RPA+ on r²SCAN's orbitals predicts that H migration by the interstitial mechanism in SrTiO3 (tetragonal, charge +1) (remark: this method missed its lab check) has a barrier to long-range migration in 3D of 0.44 eV.

RPA+ on r²SCAN's orbitals gives N$_{i}$ diffusion in polar orthorhombic HfO$_2$ (q=-3) (remark: r2SCAN's barrier changed by -0.35 eV from the smaller supercell to the larger, so it may not be converged in the cell's size; this method missed its lab check) a migration energy E$_m$ parallel to [0 0 1] of 1.29 eV.